Computed values

hexagonal ZrAgCu in P-6m2; PBEsol; calculated band gap 0.00 eV
orthorhombic ScVO₂Br₂ in Pmm2; HISS; calculated band gap 3.44 eV